DFT results

Task: estimate the RPBE//rev-vdW-DF2 result for the elementary step CH3N(CH2)CH2CH(CH3)O* → CH3NCH2CH(CH3)O* + CH2* over Al/Cu-terminated CuAl2(101) (θ phase) (remark: not checked against measurements; the surface itself rearranges).
Answer: ΔEr (each adsorbed species calculated separately) -0.23 eV